Calculations on BaPd2Zn (space group R-3m, rhombohedral) with HSE06 hybrid DFT yield a V/N of 24 Å3/atom. Calculations on ScInN2 (space group R3m) with PBEsol on HSE06 bands + SOC yield a directionally averaged electron mobility at 300 K of 933.1 cm²/Vs, a basal-plane electron mobility at 300 K of 1041 cm²/Vs, an electron mobility parallel to c at 300 K of 717.2 cm²/Vs, a longitudinal electron mobility (parallel to stress, 300 K) of 717.2 cm²/Vs, a mean electron mobility transverse to the applied stress at 300 K of 1041 cm²/Vs and a 300 K hole mobility μp, avg. over crystal directions of 27.93 cm²/Vs. Calculations on ordered Cs0.75K0.25H (space group Cmmm, orthorhombic) with r2SCAN meta-GGA yield a V/N of 30 Å3/atom. With SevenNet-0 (machine-learned potential), we obtain for Mg2YPd2 (space group I4/mmm) (remark: without LO-TO splitting) a maximum zone-center phonon frequency (no LO-TO splitting) of 301 cm^-1. With vdW-DF2, we obtain for BaZnGa3 (space group I-4m2, tetragonal) a V/N of 26 Å3/atom. With SevenNet-0 (machine-learned potential), we obtain for NbMo2Si6 (space group C222, orthorhombic) ((001) plane strained biaxially by +2%) a strain-induced change in total energy of 7.063 meV atom⁻¹ and a ⟨σ∥⟩ (tension positive) of 3.926 GPa. With GGA-PBEsol, we obtain for ZrPd2Ag (space group I4/mmm, tetragonal) a lowest zone-center optical phonon frequency (negative if imaginary) of 138.0 cm^-1, a phonon-limited in-plane resistivity ρab at 300 K of 9.593 μΩ-cm, a c-axis electron-phonon resistivity at 300 K of 10.21 μΩ-cm, an electron-phonon mass enhancement parameter λ of 0.158 and a mean free path of electrons at 300 K of 15.73 nm. With r²SCAN+D3(BJ), we obtain for Be3ZnAt8 (space group C2) a harmonic average of the effective mass of holes over crystal directions of 0.561 m0, a frequency of the highest optical mode at Γ in the computed cell of 435.6 cm^-1 and a formation energy referenced to the Ibam phases of BeAt2 and ZnAt2 of 4.299 meV atom⁻¹. With r2SCAN meta-GGA, we obtain for Ti2TaRe3 (space group P3m1, trigonal) an out-of-plane (c-axis) ρλ product of 11.96 10⁻¹⁶ Ω m². With GFN1-xTB (tight binding), we obtain for 3C-silicon carbide (applied [110]–[001] shear of +0.75%) a strain-induced change in total energy of 0.347 meV atom⁻¹ and a shear stress of 1.327 GPa. With DD-r²SCANH, we obtain for K2CdSiTe4 (space group I-42m) (+2.4% shear strain between [110] and [001]) a calculated smallest direct gap of 2.334 eV. Calculations on K2SrOsO6 (space group Fm-3m) with r2SCAN meta-GGA (remark: without LO-TO splitting) yield a maximum zone-center phonon frequency (no LO-TO splitting) of 856 cm^-1. With PBE0, we obtain for YTlSnI6 (space group P312, trigonal) a V/N of 47 Å3/atom. Calculations on LaPdGa (space group Imm2, orthorhombic) with HSE06 hybrid DFT (remark: doubtful: it includes the strain energy of another functional's geometry) yield a ΔEf of -1.0 eV/atom. Calculations on KTlInNbTe4 (space group I222, orthorhombic) with PBE0 yield a calculated smallest direct gap of 2.241 eV. Calculations on pyrophyllite dehydroxylate (Al2Si4O11) with r²SCAN+D3(BJ) (remark: without LO-TO splitting) yield a maximum zone-center phonon frequency (no LO-TO splitting) of 1141 cm^-1. With HSE06 hybrid DFT, we obtain for SnZrCl6 (space group R-3, rhombohedral) (uniaxial strain ∥ [0001]: +0.8%) a calculated smallest direct gap of 3.376 eV, a strain-induced change in total energy of 0.112 meV atom⁻¹ and a stress along the uniaxial loading direction (positive for tension) of 0.148 GPa. Calculations on RbK2OCl (space group P4/mbm, tetragonal) with RS-DDH yield a photon energy at which the absorption coefficient reaches 10 μm⁻¹ of 6.115 eV, a reflectance at 589 nm of 4.942 %, an index of refraction at 589 nm of 1.572, an optical extinction coefficient at a wavelength of 589 nm of 0.000, an index of refraction at 193 nm of 1.718 and an optical extinction coefficient at a wavelength of 193 nm of 0.272. With r²SCAN+D3(BJ), we obtain for ReMo3S4Se2Te2 (space group P3m1, trigonal) a density of states N(E) averaged over approximately EF ± 0.4 eV of 0.242 states/eV per atom, a Voigt–Reuss–Hill shear modulus of 29.81 GPa, a polycrystalline Young's modulus (Hill) of 75.34 GPa, an elastic modulus C11 of 165.1 GPa, an elastic modulus C12 of 79.14 GPa and an elastic modulus C13 of 11.23 GPa. With PET-MAD-S 1.6+D3(BJ) (machine-learned potential), we obtain for ordered ZnS0.5Se0.25Te0.25 (space group Pm, monoclinic) (uniaxial strain ∥ [100]: +1.6%) a strain-induced change in total energy of 1.890 meV atom⁻¹ and a stress along the uniaxial loading direction (positive for tension) of 1.723 GPa. Calculations on ordered Sn0.5Si0.25Ge0.25O2 (space group I-4m2, tetragonal) with r²SCAN+D3(BJ)-ATM yield a static dielectric constant κ of 14. Calculations on NiIn2 (space group Fm-3m, cubic) with SCAN (remark: doubtful: the k-mesh, or the interpolation on it, may be too coarse) yield a density of states N(E) averaged over approximately EF ± 0.4 eV of 0.395 states/eV per atom. Calculations on Mg3Au4Sn (space group Im-3m) with r2SCAN meta-GGA yield a V/N of 18 Å3/atom. Calculations on CaZn2In (space group Fm-3m, cubic) with rSCAN yield a V/N of 20 Å3/atom. Calculations on LaScIn2N4 (space group C2/m, monoclinic) with SOGGA yield a harmonic average of the effective mass of holes over crystal directions of 0.607 m0. Calculations on Ag4Al (space group Cmmm, orthorhombic) with GGA-PBEsol yield a ΔEf of 0.0 eV/atom. With r2SCAN meta-GGA, we obtain for Ti3Zn2Al (space group P4/mmm, tetragonal) a V/N of 15 Å3/atom. With GW (G₀W₀@PBE), we obtain for KAgZn3S3O (space group Cm, monoclinic) a calculated VBM–CBM gap of 1.4 eV. With ωB97X, we obtain for Rb2PdF3Cl (space group Amm2, orthorhombic) (applied [001]–[010] shear of +6.75%) a calculated VBM–CBM gap of 9.0 eV. With GGA-PBEsol, we obtain for CdPbTeO6 (space group P312, trigonal) (remark: without LO-TO splitting) a maximum zone-center phonon frequency (no LO-TO splitting) of 641 cm^-1. Calculations on Ba3SSe2 (space group P-3m1, trigonal) (constrained to the Pb3SSe2 lattice) with r2SCAN meta-GGA yield a mean distance to the closest neighbouring atom of 3.042 Å and an average Ba-site bond length (6 nearest neighbors) of 3.055 Å. With rMS-RPBEl, we obtain for HfPtPdCu (space group I-4m2) (+1.6% biaxial strain in the (001) plane) (remark: doubtful) a strain-induced change in total energy of 5.872 meV atom⁻¹.